First-principles data

Formula	Theory	Remark	Thermochemical reaction threshold ΔE(0 K) [eV]
gas-phase dissociative ionization e⁻ + AsCl2(OtBu) → AsCl2⁺ + OtBu + 2 e⁻	CCSD(T)//ωB97X-D3(BJ)	not checked against measurements	11.86